First-principles data

formula  symmetry  case  theory  frequency below which heat is carried in 100 nm grains (50%) [cm-1]  frequency below which heat is carried in 100 nm grains (90%) [cm-1]
RuSbO4  P21/c  at 300 K  r²SCAN  125  272